{"formula": "Ga₇GeSr₂", "sg": "P4mm", "xc": "r2SCAN+rVV10", "mean specific surface energy of the Wulff polyhedron [J m⁻²]": 0.85, "degree of flatness of the equilibrium particle shape": 1, "particle elongation (Gibbs–Wulff construction)": 1.11, "ECS sphericity": 0.95, "E_form (5 nm NP) [eV per atom]": -0.319}
{"formula": "Hf₃ScSi₄", "sg": "Pm", "xc": "r²SCAN", "mean specific surface energy of the Wulff polyhedron [J m⁻²]": 1.673, "degree of flatness of the equilibrium particle shape": 1.07, "particle elongation (Gibbs–Wulff construction)": 1.12, "ECS sphericity": 0.90, "E_form (5 nm NP) [eV per atom]": -0.614}
{"formula": "hcp Zn", "sg": "P63/mmc", "experiment": "mean surface energy = 0.83 J/m² (at melting point)", "xc": "r2SCAN+rVV10", "mean specific surface energy of the Wulff polyhedron [J m⁻²]": 0.86, "percentage of total facet area from the dominant form in the equilibrium morphology [%]": 36, "degree of flatness of the equilibrium particle shape": 1.55, "particle elongation (Gibbs–Wulff construction)": 1, "ECS sphericity": 0.90, "E_form (5 nm NP) [eV per atom]": 0.101}
{"formula": "In₃O₂Sr₇", "sg": "I4/mmm", "xc": "r²SCAN", "mean specific surface energy of the Wulff polyhedron [J m⁻²]": 0.50, "degree of flatness of the equilibrium particle shape": 1.45, "particle elongation (Gibbs–Wulff construction)": 1, "E_form (5 nm NP) [eV per atom]": -1.101}
{"formula": "Sc₅Si₆", "sg": "Cmcm", "xc": "r²SCAN", "remark": "with most of the surface rearranged", "mean specific surface energy of the Wulff polyhedron [J m⁻²]": 1.202, "percentage of total facet area from the dominant form in the equilibrium morphology [%]": 35, "degree of flatness of the equilibrium particle shape": 1.07, "particle elongation (Gibbs–Wulff construction)": 1.04, "ECS sphericity": 0.89, "E_form (5 nm NP) [eV per atom]": -0.579}
{"formula": "Nb2Ge", "sg": "I4/mcm", "xc": "r²SCAN", "mean specific surface energy of the Wulff polyhedron [J m⁻²]": 2.08, "percentage of total facet area from the dominant form in the equilibrium morphology [%]": 32, "degree of flatness of the equilibrium particle shape": 1.178, "particle elongation (Gibbs–Wulff construction)": 1, "ECS sphericity": 0.97, "E_form (5 nm NP) [eV per atom]": -0.153}
{"formula": "Fe₂Ir", "sg": "I4/mmm", "xc": "r²SCAN", "mean specific surface energy of the Wulff polyhedron [J m⁻²]": 2.604, "degree of flatness of the equilibrium particle shape": 1, "particle elongation (Gibbs–Wulff construction)": 1, "ECS sphericity": 0.96, "E_form (5 nm NP) [eV per atom]": 0.097}
{"formula": "Sc5Rh2", "sg": "P63/mmc", "xc": "r²SCAN", "mean specific surface energy of the Wulff polyhedron [J m⁻²]": 1.303, "degree of flatness of the equilibrium particle shape": 1.02, "particle elongation (Gibbs–Wulff construction)": 1, "ECS sphericity": 0.98, "E_form (5 nm NP) [eV per atom]": -0.405}
{"formula": "TiCo", "sg": "Pm-3m", "xc": "PBEsol", "mean specific surface energy of the Wulff polyhedron [J m⁻²]": 2.007, "degree of flatness of the equilibrium particle shape": 1, "particle elongation (Gibbs–Wulff construction)": 1, "ECS sphericity": 0.91, "E_form (5 nm NP) [eV per atom]": -0.194}
{"formula": "VCr2AlB4", "sg": "Pmmm", "xc": "PBEsol", "mean specific surface energy of the Wulff polyhedron [J m⁻²]": 3.072, "percentage of total facet area from the dominant form in the equilibrium morphology [%]": 45, "degree of flatness of the equilibrium particle shape": 1.12, "particle elongation (Gibbs–Wulff construction)": 1.05, "ECS sphericity": 0.93, "E_form (5 nm NP) [eV per atom]": -0.421}
{"formula": "N₃Sc₂Ti₂", "sg": "C2/m", "xc": "r²SCAN", "mean specific surface energy of the Wulff polyhedron [J m⁻²]": 1.479, "percentage of total facet area from the dominant form in the equilibrium morphology [%]": 36, "degree of flatness of the equilibrium particle shape": 1.04, "particle elongation (Gibbs–Wulff construction)": 1.04, "ECS sphericity": 0.84, "E_form (5 nm NP) [eV per atom]": -1.620}
{"formula": "Ti5Si3", "sg": "P63/mcm", "xc": "r²SCAN", "mean specific surface energy of the Wulff polyhedron [J m⁻²]": 2.27, "percentage of total facet area from the dominant form in the equilibrium morphology [%]": 33, "degree of flatness of the equilibrium particle shape": 1.15, "particle elongation (Gibbs–Wulff construction)": 1, "ECS sphericity": 0.97, "E_form (5 nm NP) [eV per atom]": -0.533}
{"formula": "AlCa₂Mg₃", "sg": "P6₃/mmc", "xc": "r2SCAN+rVV10", "mean specific surface energy of the Wulff polyhedron [J m⁻²]": 0.849, "percentage of total facet area from the dominant form in the equilibrium morphology [%]": 31, "degree of flatness of the equilibrium particle shape": 1, "particle elongation (Gibbs–Wulff construction)": 1.06, "ECS sphericity": 0.97, "E_form (5 nm NP) [eV per atom]": -0.010}
{"formula": "Ga₂MgN₄Si", "sg": "Pmn2₁", "xc": "r²SCAN", "mean specific surface energy of the Wulff polyhedron [J m⁻²]": 2.076, "percentage of total facet area from the dominant form in the equilibrium morphology [%]": 40, "degree of flatness of the equilibrium particle shape": 1.01, "E_form (5 nm NP) [eV per atom]": -0.808}
{"formula": "NaIrO3", "sg": "Cmcm", "xc": "r2SCAN+rVV10", "mean specific surface energy of the Wulff polyhedron [J m⁻²]": 1.19, "percentage of total facet area from the dominant form in the equilibrium morphology [%]": 31, "degree of flatness of the equilibrium particle shape": 1.3, "particle elongation (Gibbs–Wulff construction)": 1.25, "ECS sphericity": 0.92, "E_form (5 nm NP) [eV per atom]": -1.113}
{"formula": "F₅K₂Mo", "sg": "P2₁2₁2₁", "xc": "r2SCAN+U", "mean specific surface energy of the Wulff polyhedron [J m⁻²]": 0.36, "percentage of total facet area from the dominant form in the equilibrium morphology [%]": 34, "degree of flatness of the equilibrium particle shape": 1.05, "particle elongation (Gibbs–Wulff construction)": 1.52, "ECS sphericity": 0.90, "E_form (5 nm NP) [eV per atom]": -2.925}
{"formula": "cubic dizirconium carbide", "xc": "r²SCAN", "mean specific surface energy of the Wulff polyhedron [J m⁻²]": 1.994, "percentage of total facet area from the dominant form in the equilibrium morphology [%]": 65, "degree of flatness of the equilibrium particle shape": 1, "particle elongation (Gibbs–Wulff construction)": 1, "ECS sphericity": 0.91, "E_form (5 nm NP) [eV per atom]": -0.454}
{"formula": "GeMgZn", "sg": "P4/nmm", "xc": "r2SCAN+rVV10", "mean specific surface energy of the Wulff polyhedron [J m⁻²]": 0.72, "degree of flatness of the equilibrium particle shape": 1, "particle elongation (Gibbs–Wulff construction)": 1.14, "ECS sphericity": 0.93, "E_form (5 nm NP) [eV per atom]": -0.016}
{"formula": "B₄Mo₂TaV", "sg": "Cm", "xc": "r²SCAN", "mean specific surface energy of the Wulff polyhedron [J m⁻²]": 3.141, "degree of flatness of the equilibrium particle shape": 1.01, "particle elongation (Gibbs–Wulff construction)": 1.07, "ECS sphericity": 0.93, "E_form (5 nm NP) [eV per atom]": -0.447}
{"formula": "TmNi3As2", "sg": "Pmmn", "xc": "r2SCAN+rVV10", "mean specific surface energy of the Wulff polyhedron [J m⁻²]": 1.59, "percentage of total facet area from the dominant form in the equilibrium morphology [%]": 46, "degree of flatness of the equilibrium particle shape": 1.011, "particle elongation (Gibbs–Wulff construction)": 1.02, "ECS sphericity": 0.95, "E_form (5 nm NP) [eV per atom]": -0.608}
{"formula": "SbSc₂Y", "sg": "P4₂/n", "xc": "r2SCAN+rVV10", "mean specific surface energy of the Wulff polyhedron [J m⁻²]": 1.20, "percentage of total facet area from the dominant form in the equilibrium morphology [%]": 16, "degree of flatness of the equilibrium particle shape": 1, "particle elongation (Gibbs–Wulff construction)": 1.03, "ECS sphericity": 0.97, "E_form (5 nm NP) [eV per atom]": -0.417}
{"formula": "Mg₃O₂₀Ti₉", "sg": "Cm", "xc": "PBEsol", "mean specific surface energy of the Wulff polyhedron [J m⁻²]": 0.87, "percentage of total facet area from the dominant form in the equilibrium morphology [%]": 46, "degree of flatness of the equilibrium particle shape": 1.03, "particle elongation (Gibbs–Wulff construction)": 1.1, "ECS sphericity": 0.87, "E_form (5 nm NP) [eV per atom]": -2.985}
{"formula": "Sr9Sn3O2", "sg": "P4/mmm", "xc": "r2SCAN+rVV10", "remark": "with most of the surface rearranged", "mean specific surface energy of the Wulff polyhedron [J m⁻²]": 0.72, "percentage of total facet area from the dominant form in the equilibrium morphology [%]": 31, "degree of flatness of the equilibrium particle shape": 1.128, "particle elongation (Gibbs–Wulff construction)": 1, "ECS sphericity": 0.94, "E_form (5 nm NP) [eV per atom]": -1.200}
{"formula": "TiW3", "sg": "Fm-3m", "xc": "r²SCAN", "mean specific surface energy of the Wulff polyhedron [J m⁻²]": 3.176, "percentage of total facet area from the dominant form in the equilibrium morphology [%]": 58, "degree of flatness of the equilibrium particle shape": 1, "particle elongation (Gibbs–Wulff construction)": 1, "ECS sphericity": 0.96, "E_form (5 nm NP) [eV per atom]": 0.345}
{"formula": "Zr4AlC2", "sg": "Cmcm", "xc": "r²SCAN", "mean specific surface energy of the Wulff polyhedron [J m⁻²]": 1.93, "percentage of total facet area from the dominant form in the equilibrium morphology [%]": 41.1, "degree of flatness of the equilibrium particle shape": 1.02, "particle elongation (Gibbs–Wulff construction)": 1.02, "ECS sphericity": 0.91, "E_form (5 nm NP) [eV per atom]": -0.466}
{"formula": "Al₃BaCu₂", "sg": "P6/mmm", "xc": "r2SCAN+rVV10", "mean specific surface energy of the Wulff polyhedron [J m⁻²]": 1.108, "percentage of total facet area from the dominant form in the equilibrium morphology [%]": 31, "degree of flatness of the equilibrium particle shape": 1, "particle elongation (Gibbs–Wulff construction)": 1.28, "ECS sphericity": 0.96, "E_form (5 nm NP) [eV per atom]": -0.075}
{"formula": "Ag₂GeHgS₃Se", "sg": "Pmn2₁", "xc": "r2SCAN+rVV10", "mean specific surface energy of the Wulff polyhedron [J m⁻²]": 0.37, "percentage of total facet area from the dominant form in the equilibrium morphology [%]": 36}
{"formula": "Ru₄SiTi₃", "sg": "P4/mmm", "xc": "r²SCAN", "mean specific surface energy of the Wulff polyhedron [J m⁻²]": 2.84, "degree of flatness of the equilibrium particle shape": 1, "particle elongation (Gibbs–Wulff construction)": 1.01, "ECS sphericity": 0.97, "E_form (5 nm NP) [eV per atom]": -0.575}
{"formula": "Pt₂Se₃Sn", "sg": "P-3m1", "xc": "r2SCAN+rVV10", "mean specific surface energy of the Wulff polyhedron [J m⁻²]": 0.681, "percentage of total facet area from the dominant form in the equilibrium morphology [%]": 20, "degree of flatness of the equilibrium particle shape": 1.96, "particle elongation (Gibbs–Wulff construction)": 1, "ECS sphericity": 0.89, "E_form (5 nm NP) [eV per atom]": -0.309}
{"formula": "Mg₂Rh", "sg": "I4/mmm", "case": "face: (0 0 1)", "xc": "r²SCAN", "mean specific surface energy of the Wulff polyhedron [J m⁻²]": 0.99, "percentage of total facet area from the dominant form in the equilibrium morphology [%]": 44, "degree of flatness of the equilibrium particle shape": 2.38, "particle elongation (Gibbs–Wulff construction)": 1, "ECS sphericity": 0.82, "E_form (5 nm NP) [eV per atom]": -0.277}